1. lanthanum zirconium nitride (La$_2$Zr$_2$N$_3$) (No. 12): r2SCAN meta-GGA formation energy -1.50 eV/atom
2. intermetallic Ir$_3$Sn$_4$ (No. 62), (011) facet: DFT (PBEsol) work function Φ 4.37 eV
3. Cu$_2$MgSiSeS$_3$ (No. 8): r2SCAN meta-GGA hydrogenic donor binding energy 51.7 meV, orbit radius of a donor electron in the hydrogenic model 16.4 angstrom, static dielectric constant for point-charge screening 8.5
4. lanthanum silver sulfide (La$_5$AgS$_8$) (No. 82): r²SCANh computed minimum direct band gap 2.89 eV, computed band gap with SOC 2.48 eV, ρ$_{calc}$ 5.29 g/cm^3, formation energy with respect to competing phases 26 meV atom⁻¹
5. Bi$_4$O$_4$Se$_3$ (No. 38), (213) facet: r2SCAN meta-GGA γ$_{surf}$ 0.39 J m-2
6. titanium tin oxide (TiSnO$_4$) (No. 65): r²SCAN+rVV10 shear modulus 108 GPa, modulus of elasticity in tension 279 GPa
7. Hf3Te4 (P63/m), (10-10) surface: r2SCAN meta-GGA H adsorption energy (r2SCAN) -1.49 eV
8. Zn$_4$SeS$_3$ (No. 160), Na$_{i}$: a hydrogen-like model (on r²SCAN's band mass) (remark: a hydrogen-like estimate) depth of the donor charge transition level from the CBM 0.03 eV, depth of the deepest CTL from the closest band edge 0.03 eV
9. barium ruthenium oxide (Ba$_2$RuO$_5$) (No. 107): r2SCAN meta-GGA net spin moment 0.00 μB/atom
10. Na2BeSiO4 (P21/c), start: r²SCAN: G0W0 from r²SCAN lowest direct QP gap from one-shot GW starting from r2SCAN 8.50 eV, G₀W₀/r²SCAN gap difference E$_g$(direct) − E$_g$(fundamental) 0.13 eV
11. AgBi$_4$Te$_6$I (No. 156), no spin: r²SCAN+D4 ρ$_{calc}$ 7.36 g/cm^3
12. V2SiO5 (Fddd), neutral V vacancy, V-rich: r2SCAN meta-GGA E$_{form}$ 4.64 eV
13. SbTeSe$_4$ (No. 10): r²SCAN+D4 E$_{exf}$ per unit area 18.4 meV Å⁻²
14. intermetallic TaW$_7$ (No. 123): r2SCAN meta-GGA (remark: 51% if the elements aren't told apart) area fraction of the dominant facet family in the Wulff shape 34 %
15. calcium zinc phosphate (No. 2): r2SCAN meta-GGA computed band-gap energy 4.61 eV
16. intermetallic TiRe$_3$ (No. 71): r2SCAN meta-GGA average formation energy E$_f$ for a vacancy set 2.43 eV